DFT results

- Mo(PF3)6/H2O process for Mo, Mo(PF3)6(g) + 18 H2O(g) → Mo(s) + 9 O2(g) + 6 PH3(g) + 18 HF(g): r²SCAN+rVV10//rev-vdW-DF2 (remark: this method missed its lab check, putting depositions too far uphill) electronic reaction energy 57.46 eV, reaction free energy with each gas at 1 bar (200 °C) 45.23 eV, reaction free energy with each gas at 1 bar (300 °C) 43.16 eV, reaction free energy with each gas at 1 bar (400 °C) 41.08 eV
- bare Cu(111) slab, reaction [C2H5O]* + RuCp2 → C5H5* + [C2H5O]Ru(C5H5) (RuCp2 = bis(cyclopentadienyl)ruthenium) at a full inhibitor layer of ethanol (bound by EtOH → C2H5O* + ½ H2; 4.7 per nm²), 1.48 nm² supercell: rev-vdW-DF2//r²SCAN+rVV10 (remark: not checked against measurements) reaction energy (from the separated reactants to the separated products) 2.18 eV